Computed values

transition-state theory on PBE0-D3(BJ) on r2SCAN+rVV10 geometries run on amorphous SiBCN with 8 at.% H (Si28B24N54C8H10 model), one triplet O2 molecule (remark: not checked against measurements; the glass is a bond-switching model; the search can miss sites where the gas takes an electron or reacts; for the intact gas, which may also react with the glass; may be too low, as a cell with no path isn't counted; uncertain by an order of magnitude or more; a real film may be far more permeable; in some cells another electronic state may be lower, or the gas reacts beyond the saddle, or counted from a lower form of the glass, or the gas is partly an ion, which semilocal DFT favours, or some of the gas's spin passes to the glass) finished: log10 permeability in mol/(m s Pa) at 200 °C (dilute-gas limit, median of 4 cells) = -28.9, log10 permeability in mol/(m s Pa) at 400 °C (dilute-gas limit, median of 4 cells) = -24.8
transition-state theory on PBE0-D3(BJ) on r2SCAN+rVV10 geometries run on PSG with a 1:8 P:Si atomic ratio (modeled as Si32P4O74), one CO2 molecule (remark: not checked against measurements; the glass is a bond-switching model; may hold only below about 10^4 Pa; uncertain by an order of magnitude or more; a real film may be far more permeable; in some cells what the saddle joins is unconfirmed, or the barrier is only a lower bound for its path) finished: log10 permeability in mol/(m s Pa) at 25 °C (dilute-gas limit, median of 5 cells) = -29.9
transition-state theory on r2SCAN on r2SCAN+rVV10 geometries run on amorphous organosilicate dielectric (SiCOH) with a CH2 bridge fraction of 0.25 (model composition Si32C16O48H32), one H2O molecule (remark: not checked against measurements; the glass is a bond-switching model; uncertain by an order of magnitude or more; a real film may be far more permeable) finished: log10 permeability in mol/(m s Pa) at 200 °C (dilute-gas limit, median of 5 cells) = -17.6, log10 permeability in mol/(m s Pa) at 400 °C (dilute-gas limit, median of 5 cells) = -16.7
transition-state theory on r2SCAN+rVV10 run on standard-density a-SiO2 network prepared by the bond-switch technique, one NH3 molecule, bottleneck of one cell, ring = 9 Si + 9 O, d(bottleneck center–nearest atom) = 2.46 Å in the unperturbed host, guest–host d_min = 2.33 Å for H···O (remark: not checked against measurements; the glass is a bond-switching model; may hold only below about 10^1 Pa; uncertain by an order of magnitude or more; a real film may be far more permeable) finished: log₁₀[P/(mol m⁻¹ s⁻¹ Pa⁻¹)] (that cell, dilute gas, 25 °C) = -17.3